Computed values

[spin-polarized r2SCAN+rVV10 on geometries relaxed without spin] tetragonal (P4mm) BaTiO3(001) sandwiched between RuO2-terminated SrRuO3(001) electrodes under short-circuit conditions, 25 cation planes with BaO outermost, SrRuO3 (Pm-3m perovskite) strained to the film's in-plane cell, sharp-interface monodomain model (remark: the same calculation in r2SCAN+rVV10 missed its lab check; sensitive to spin; a band edge is near the Fermi level in r2SCAN+rVV10, so carriers may spill into the film; includes any change in the interface's bonding): change in the electron barrier on polarization switching (pointing away from the electrode minus toward it) = 0.85 eV
[RPBE on r2SCAN+rVV10 geometries] a shorted capacitor of wurtzite ZnO (0001) between Ta-ended TaN(111) electrodes, 8 cation planes thick, rock-salt TaN strained to fit the film, single domain (remark: the same calculation in r2SCAN+rVV10 missed its lab check; an interface reacted; sensitive to the k-mesh; carriers spilled into the film in r2SCAN+rVV10, so barriers and fields reflect a pinned band edge, not the interface; includes any change in the interface's bonding): change in the electron barrier on polarization switching (pointing away from the electrode minus toward it) = 0.01 eV
[PBEsol with a finer k-mesh on r2SCAN+rVV10 geometries] a shorted capacitor of wurtzite AlN (0001) between O-ended RuO2(101) electrodes, 8 cation planes thick, rutile RuO2 strained to fit the film, single domain (remark: the same calculation in r2SCAN+rVV10 missed its lab check; an electrode reconstructed; an interface reacted; includes any change in the interface's bonding): change in the electron barrier on polarization switching (pointing away from the electrode minus toward it) = 1.23 eV
[LDA on r2SCAN+rVV10 geometries] TiN/Al0.67Sc0.33N/TiN stack in short circuit ((0001)-oriented wurtzite film, Ti-terminated (111) electrodes), film thickness 6 cation planes, less abundant cation ordered in zigzag chains, rock-salt-structured TiN strained in-plane to match the film, atomically sharp interfaces, single-domain state (remark: the same calculation in r2SCAN+rVV10 missed its lab check; the electrode is strained by up to 5.6%; the film is so thin that its interfaces distort its middle; a band edge may be pinned at the Fermi level; includes any change in the interface's bonding): change in the electron barrier on polarization switching (pointing away from the electrode minus toward it) = -1.24 eV
[LDA on r2SCAN+rVV10 geometries] Pca21 Hf0.5Zr0.5O2(001) capacitor with NiO2-terminated LaNiO3(001) electrodes under short-circuit boundary conditions, 8 cation planes thick, ordered alloy, cubic perovskite LaNiO3 strained to fit the film, abrupt single-domain model, polarization counted from cubic fluorite (remark: the same calculation in r2SCAN+rVV10 missed its lab check; the electrode is strained by up to 6.2%; an electrode reconstructed; a band edge is near the Fermi level in r2SCAN+rVV10, so carriers may spill into the film; includes any change in the interface's bonding): change in the electron barrier on polarization switching (pointing away from the electrode minus toward it) = 0.21 eV
[spin-polarized r2SCAN+rVV10 on geometries relaxed without spin] CoAl/AlN/CoAl stack in short circuit ((0001)-oriented wurtzite film, Co-terminated (001) electrodes), 8 cation layers thick, CsCl-type CoAl strained to match the film, abrupt interfaces, single domain (remark: the same calculation in r2SCAN+rVV10 missed its lab check; includes any change in the interface's bonding): change in the electron barrier on polarization switching (pointing away from the electrode minus toward it) = 0.53 eV
[PBEsol with a finer k-mesh on r2SCAN+rVV10 geometries] short-circuited Cr(001)/PbTiO3(001)/Cr(001) capacitor with a tetragonal P4mm film, thickness 17 cation planes, terminated by PbO, body-centered cubic chromium strained to match the ferroelectric, abrupt junctions, single-domain state (remark: the same calculation in r2SCAN+rVV10 missed its lab check; carriers spilled into the film in r2SCAN+rVV10, so barriers and fields reflect a pinned band edge, not the interface; includes any change in the interface's bonding): change in the electron barrier on polarization switching (pointing away from the electrode minus toward it) = -0.18 eV
[PBEsol with a finer k-mesh on r2SCAN+rVV10 geometries] shorted FeCAP made of (001)-oriented Pca21 Hf0.5Zr0.5O2 and W(110) electrodes, 8 cation planes thick, ordered alloy, bcc W strained to fit the film, abrupt single-domain model, polarization counted from cubic fluorite, with 1/2 F added for each outermost cation at its top interface, at the top electrode (remark: the same calculation in r2SCAN+rVV10 missed its lab check; includes any change in the interface's bonding): change in the electron barrier on polarization switching (pointing away from the electrode minus toward it) = -0.47 eV